Computed values

Within PBEsol, RbKAu4P2 (I-4) is found to have a formation enthalpy of -0.33 eV/atom.

Within PBEsol, Ga3BN3As (P3m1) (remark: without LO-TO splitting) is found to have a highest Γ-point phonon frequency of 853 cm-1.

Within LDA, NbPt2 (I4/mmm) (remark: without LO-TO splitting) is found to have a highest Γ-point phonon frequency of 184 cm-1.

Within rVV10, CoAsO4 (C2/m) is found to have a volume per atom of 10.7 A^3/atom.

AlNb2W3 (P2/m) was studied in HSE06, where its density of states N(E) averaged over approximately E_F ± 0.4 eV equals 0.516 states/eV per atom and its ω_max(Γ) of the simulation cell equals 339.6 cm-1.

Within r2SCAN, Lu3C2 (P-3m1) (constrained to the Y3C2 lattice) (remark: doubtful) is found to have an e-ph resistivity at 300 K (I ∥ ab) of 32.33 μΩ-cm, a phonon-limited resistivity along the c axis at 300 K of 1790 μΩ-cm, an electron-phonon coupling constant λ of 0.188 and an electronic MFP λ_e (T = 300 K) of 9.513 nm.

Within LDA, BaIn2 (P6_3/mmc) is found to have a volume per atom of 30.5 A^3/atom.

Within r2SCAN, AlIn3P2AsSb (P1) (under uniaxial strain of +1% in the [010] direction) (remark: without LO-TO splitting) is found to have a highest Γ-point phonon frequency of 403 cm-1.

Pt3Au2 (R-3m) (sheared by +1.5% between the [11-20] and [0001] axes) was studied in EAM (force field), where its lowest optical phonon frequency at Γ (imaginary shown as negative) equals 36.53 cm-1.

Sc3N2S (Immm) was studied in PET-OMAD-S (machine-learned potential), where its bulk modulus B_0 equals 151 GPa.

Within HISS, MgCd2HgTe4 (P-42m) (at 4 GPa) is found to have a volume per atom of 31.8 A^3/atom.

Within PBEsol+DMFT, Fe3Co4Ge (P4/mmm) is found to have a maximum dynamically screened moment of a d shell in the paramagnetic state of 2.551 Bohr magnetons and a largest instantaneous d-shell magnetic moment of 2.767 Bohr magnetons.

ScFe2In (Fm-3m) was studied in LDA (remark: doubtful), where its formation enthalpy equals -0.04 eV/atom.

Within HSE06, SrAg3Ga (I4mm) is found to have a volume per atom of 23.4 A^3/atom.

TiNiCuZn (F-43m) was studied in r2SCAN, where its electron-phonon coupling constant λ equals 0.591 and its electronic MFP λ_e (T = 300 K) equals 2.354 nm.

Ta2Zr2GeSi (P4mm) (constrained to the Ta2V2GeSi lattice) was studied in optB88-vdW, where its calculated bandgap equals 0.00 eV.

Sr2AuN (R-3m) was studied in EV93 (remark: doubtful), where its ε_∞ (isotropic average) equals 9.312 and its polarization-averaged long-wavelength refractive index equals 3.051.

zincblende beryllium monosulfide (F-43m) (pressure: 4.5 GPa) was studied in r2SCAN, where its volume per atom equals 13.8 A^3/atom.

Ge3Si2C (P3m1) ((10-10) in-plane biaxial strain of -0.5%) was studied in r2SCAN, where its density of states N(E) averaged over approximately E_F ± 0.2 eV equals 0.063 states/eV per atom, its energy relative to the unstrained structure equals 0.606 meV atom⁻¹ and its average of the two in-plane principal stresses (tension taken as positive) equals -1.090 GPa.

Y3RuZn2 (P4/mmm) was studied in r2SCAN, where its formation enthalpy equals -0.41 eV/atom.

Within HSE06, Y4CuZn2Al (R-3m) is found to have a calculated bandgap of 0.00 eV.

Within PBEsol, MgCdHg4Te6 (P3m1) (+1.5% biaxial strain in the (0001) plane) is found to have a volume per atom of 34.8 A^3/atom.

Within HSE06, MgTiRhTl (F-43m) is found to have a formation enthalpy of -0.29 eV/atom.

CoGa2 (P4/mmm) was studied in rev-vdW-DF2, where its formation enthalpy equals -0.28 eV/atom.

Within Buckingham (force field), anatase (titanium(IV) oxide) ((001) in-plane biaxial strain of -1.6%) is found to have an energy relative to the unstrained structure of 7.988 meV atom⁻¹ and an average of the two in-plane principal stresses (tension taken as positive) of -7.151 GPa.

Within PBEsol, Al3PAsSb (Imm2) is found to have a lowest optical phonon frequency at Γ (imaginary shown as negative) of 69.45 cm-1.

BiInO2S (P4mm) (constrained to the BiGaO2S lattice) was studied in r2SCAN+D3(BJ), where its lowest optical phonon frequency at Γ (imaginary shown as negative) equals 104.8 cm-1, its ε_∞ (isotropic average) equals 6.521, its polarization-averaged long-wavelength refractive index equals 2.554 and its birefringence Δn (n_e − n_o) equals -0.322.

SrOF (C2/m) (constrained to the CaOF lattice) was studied in r2SCAN+D3(BJ), where its lowest optical phonon frequency at Γ (imaginary shown as negative) equals 10.72 cm-1, its ε_∞ (isotropic average) equals 2.689 and its polarization-averaged long-wavelength refractive index equals 1.640.

Within PBEsol, Ta2Nb3CN4 (P3m1) (on the lattice of Ta2W3CN4) is found to have an electron-phonon resistivity at 300 K of 19.0 μΩ-cm.

IrAsSe (P2_13) was studied in PBEsol, where its volume per atom equals 17.4 A^3/atom.

CdZn4Se4Te (Imm2) was studied in PBEsol (remark: without LO-TO splitting), where its highest Γ-point phonon frequency equals 227 cm-1.

Within PBEsol, Y2Co2RhGe (C2/m) is found to have a lowest optical phonon frequency at Γ (imaginary shown as negative) of 78.00 cm-1.